Simulation summary

At the r2SCAN+SOC level, the (100) face of calcium zinc gallium silicide CaZn2GaSi [I-4m2, #119] (4.0 Å film) shows a computed band gap of 0.0 eV. At the B1WC level, In2Ga6As3PSb4 [Fmm2, #42] shows a computed band gap of 0.5 eV. According to HSE06, the (010) face of In2Al3P3As2 [Imm2, #44] (8.1 Å film) has a computed band gap of 1.6 eV. At the HSE12 level, the La-Zn-Cd-Ga compound La2Zn2CdGa2 [C2/m, #12] shows a computed band gap of 0.0 eV. At the HSE03 level, the (11-20) face of Hf4C2SiGe [P-6m2, #187] (8.1 Å film) shows a computed band gap of 0.0 eV. According to HSE06, the (100) face of LaCoBN [P4/nmm, #129] (16.6 Å film) has a computed band gap of 0.0 eV. At the HSE12s level, the (110) face of Y-Cu-Ga compound Y5Cu4Ga [P4/mmm, #123] (9.7 Å film) shows a computed band gap of 0.0 eV. According to HSE06, a (0001)-oriented slab of Ag-Cu compound Ag3Cu (about 9 Å thick, with Zn for the outermost Ag) has a computed band gap of 0.0 eV. According to HSE06, the La-Cu-Zn compound La5Cu4Zn [P4/mmm, #123] has a computed band gap of 0.0 eV. At the HSE06 level, the Ta-Nb-Pb compound Ta4Nb4Pb [Imm2, #44] shows a computed band gap of 0.0 eV. According to DD-r2SCANH, RbCdBiBrCl5 [P1, #1] has a computed band gap of 6.3 eV. At the HSE06 level, the (11-20) face of Cd3Zn2SSe4 [R3m, #160] (4.1 Å film) shows a computed band gap of 3.0 eV. At the HSE12s level, the (11-20) surface of CdHgS2 [P3m1] (8.3 Å film) shows a computed band gap of 2.3 eV. At the GW (G0W0@r2SCAN) level, Al2AsSb [Fdd2, #43] shows a computed band gap of 1.9 eV. According to HSE06, the (100) face of Ir-Ni compound Ir3Ni [I4/mmm, #139] (9.4 Å film) has a computed band gap of 0.0 eV. According to r2SCAN, the (110) face of WGeAs [C2/m, #12] (12.1 Å film) has a computed band gap of 0.0 eV. At the HISS level, the nickel gallium silicide Ni5Ga2Si [I4/mmm, #139] shows a computed band gap of 0.0 eV. At the HSE06 level, Sn4Se3S2 [Cm, #8] shows a computed band gap of 0.0 eV. At the HSE06 level, the radium silver tin sulfide RaAg2SnS4 [I222, #23] shows a computed band gap of 1.6 eV. According to HSE03, the (111) face of cesium thorium iodide Cs2ThI6 [Fm-3m, #225] (6.9 Å film) has a computed band gap of 4.1 eV. According to HSE06, a (100) film of CuGa2AsTe2 (about 10 Å thick (on the ordered crystal's own axes), with Bi for the outermost As) (remark: doubtful) has a computed band gap of 0.4 eV. According to HSEsol, the (11-20) face of scandium indium sulfide ScInS2 [P63/mmc, #194] (3.7 Å film) has a computed band gap of 3.1 eV. According to HSE03, a sheet of Zr2TiS4Se2 [Cm] (2 layers) has a computed band gap of 1.0 eV. According to GW (G0W0@HSE06), SrCaB4C4 [I422, #97] has a computed band gap of 1.2 eV.